| Formula | Space group | System | Theory | Remark | Result |
|---|---|---|---|---|---|
| orthorhombic AuCuSn8 | C222 | - | revPBE | - | average DOS within approximately ±0.2 eV of the Fermi level 0.435 states/eV per atom |
| B31 NiSi(1 0 0) | - | 5.1 Å thin film | DFT (PBEsol) | - | average DOS within approximately ±0.2 eV of the Fermi level 0.723 states/eV per atom |
| tetragonal TiNbCN(1 1 0) | P4/mmm | 4.4 Å thin film | DFT (PBE) | - | average DOS within approximately ±0.2 eV of the Fermi level 0.430 states/eV per atom |
| orthorhombic Fe2PtPd | Pmmm | - | revPBE | - | average DOS within approximately ±0.2 eV of the Fermi level 0.626 states/eV per atom; spin polarization P close to the Fermi level -47.13 %; highest spin moment of any atom 2.906 μ_B |
| rhombohedral CdGeP2 | R3m | - | DFT (PBEsol) | - | average DOS within approximately ±0.2 eV of the Fermi level 0.260 states/eV per atom |
| orthorhombic AuGa(0 1 0) | Pnma | 3.7 Å thin film | DFT (PBEsol) | doubtful | average DOS within approximately ±0.2 eV of the Fermi level 0.381 states/eV per atom |
| tetragonal IrPd2NiGe2 | P-4m2 | - | DFT (PBE) | - | average DOS within approximately ±0.2 eV of the Fermi level 0.374 states/eV per atom |
| cubic MoSi | P2_13 | - | DFT (PBEsol) | - | average DOS within approximately ±0.2 eV of the Fermi level 0.678 states/eV per atom |
| orthorhombic PdAuSn8(1 0 0) | C222 | 9.9 Å thin film | DFT (PBE) | - | average DOS within approximately ±0.2 eV of the Fermi level 0.472 states/eV per atom |
| trigonal SnSi2Ge3 | P3m1 | - | DFT-LDA | doubtful | average DOS within approximately ±0.2 eV of the Fermi level 0.042 states/eV per atom |
| bcc Au(1 1 1) | - | 17.8 Å thin film | DFT (PBE) | - | average DOS within approximately ±0.2 eV of the Fermi level 0.256 states/eV per atom |
| HfTiN2 | P4/mmm | - | r2SCAN+rVV10 | - | average DOS within approximately ±0.2 eV of the Fermi level 0.368 states/eV per atom; Fermi-surface average of v_F 8.056 10⁵ m/s |
| hexagonal close-packed Ni(0001) | - | 8.0 Å thin film | DFT-LDA | - | average DOS within approximately ±0.2 eV of the Fermi level 1.983 states/eV per atom; spin polarization P close to the Fermi level -81.41 %; highest spin moment of any atom 0.633 μ_B |
| TaNbC2 | P4/mmm | (110) surface, 4.5 Å film | optB88-vdW | - | average DOS within approximately ±0.2 eV of the Fermi level 0.415 states/eV per atom |
| LiNiO2 | I41/amd | (001) surface, 8.3 Å film | DFT (PBE) | - | average DOS within approximately ±0.2 eV of the Fermi level 0.481 states/eV per atom |
| tetragonal MoN(1 0 1) | I4/mmm | 11.0 Å thin film | DFT-LDA | - | average DOS within approximately ±0.2 eV of the Fermi level 0.661 states/eV per atom |
| B1 ZrN(1 1 0) | - | 9.6 Å thin film | DFT (PBE) | - | average DOS within approximately ±0.2 eV of the Fermi level 0.355 states/eV per atom |
| L10 PtNi(1 1 0) | - | 9.5 Å thin film | DFT (PBE) | - | average DOS within approximately ±0.2 eV of the Fermi level 2.195 states/eV per atom |
| zinc-blende TaC | - | - | r2SCAN meta-GGA | - | average DOS within approximately ±0.2 eV of the Fermi level 0.320 states/eV per atom; Fermi-surface average of v_F 7.589 10⁵ m/s |
| Fe | Fm-3m | (111) surface, 7.9 Å film | DFT-LDA | doubtful | average DOS within approximately ±0.2 eV of the Fermi level 2.231 states/eV per atom |
| MoPt | - | slab cut parallel to the (100) plane, thickness ≈ 11 Å, indexed as {0001} in the underlying hexagonal cell, Ti substituted for the outermost Mo | DFT-LDA | - | average DOS within approximately ±0.2 eV of the Fermi level 1.062 states/eV per atom |
| hexagonal BaSi2 | P6/mmm | - | PBE+D3(BJ) | - | average DOS within approximately ±0.2 eV of the Fermi level 0.514 states/eV per atom |
| trigonal Ti3CN2(10-10) | P-3m1 | 7.9 Å thin film | optB88-vdW | - | average DOS within approximately ±0.2 eV of the Fermi level 0.413 states/eV per atom |
| MnP-type PdSi | Pnma | (100) surface, 11.1 Å film | DFT (PBEsol) | - | average DOS within approximately ±0.2 eV of the Fermi level 0.367 states/eV per atom |
| hcp Ru(10-10) | P6_3/mmc | 11.7 Å thin film | DFT (PBEsol) | - | average DOS within approximately ±0.2 eV of the Fermi level 1.144 states/eV per atom |
| rhombohedral Sn4C3Ge(11-20) | R3m | 5.7 Å thin film | r2SCAN meta-GGA | doubtful | average DOS within approximately ±0.2 eV of the Fermi level 0.172 states/eV per atom |
| trigonal AgCu2(10-10) | P-3m1 | 11.7 Å thin film | PBEsol+D3(BJ) | - | average DOS within approximately ±0.2 eV of the Fermi level 0.293 states/eV per atom |
| monoclinic ZrTiGe2Si2(1 0 0) | C2 | 8.7 Å thin film | DFT-LDA | - | average DOS within approximately ±0.2 eV of the Fermi level 0.525 states/eV per atom |
| monoclinic PtPdTe4(0 1 0) | C2/m | 4.0 Å thin film | DFT-LDA | doubtful | average DOS within approximately ±0.2 eV of the Fermi level 0.571 states/eV per atom |
| L12 FePd3(1 1 1) | - | 4.4 Å thin film | DFT (PBEsol) | - | average DOS within approximately ±0.2 eV of the Fermi level 1.017 states/eV per atom; spin polarization P close to the Fermi level -54.97 %; highest spin moment of any atom 3.233 μ_B |
| CsCl-type TiOs | - | - | DFT (PBE) | - | average DOS within approximately ±0.2 eV of the Fermi level 0.214 states/eV per atom |
| In6Al | - | slab cut parallel to the (100) plane, about 12 Å thick, with tin in place of the outermost indium | DFT (PBEsol) | doubtful | average DOS within approximately ±0.2 eV of the Fermi level 0.398 states/eV per atom |